First-principles data

1. BiAcTe4 (P4/nmm, tetragonal): r²SCAN+rVV10, for the best-conducting or the mean polarisation lowest plasmon energy for the most conductive or the average polarisation 15.47 eV
2. CaNi2Si (P63/mmc): phonons alone in PBEsol, at 300 K electronic mean free path ℓ at T = 300 K 9.4 nm
3. Tl2HgBr4 (P21): r²SCAN+rVV10 minimum optical phonon frequency at q = 0 16 cm-1, maximum zone-center phonon frequency with LO-TO splitting 175 cm-1, average polar-mode frequency ⟨ω⟩ 45 cm-1
4. MgCa2Te2I2 (R-3m, rhombohedral), temperature: 300, carriers: holes, doping: 19: strained cells' stresses (r²SCAN+rVV10) longitudinal elastic stiffness given to AMSET 43 GPa
5. TaBiBa2O6 (R-3, rhombohedral), gap: HSE06, wavelength: 589, thickness: 500: PBE with spin-orbit coupling, by independent particles and with the shift to HSE06's gap ε_∞ (IPA+SOC) 5.35
6. KCl3·2H2O (P-1, triclinic): r²SCAN V/N 16.4 Å³ per atom
7. ThBi2Te (Cmcm): r²SCAN, from the optical spectrum free-carrier plasma energy 3.05 eV
8. SiCl2 (Pnma): HSE06 calculated bandgap energy 2.77 eV
9. KIBrCl (C2/m, monoclinic): r²SCAN ε_∞ 3.72
10. Zr2MgN2I4 (C2/m, monoclinic): r²SCAN, of the electrons alone, at long wavelengths optical birefringence 0.404, index of refraction 2.322
11. SnMgNa2 (P6_3/mmc, hexagonal): r²SCAN+rVV10, averaged at 300 K direction-averaged hole mass 0.52 m_0
12. WSi (P213): PBEsol ρ(300 K) 65.3 μΩ cm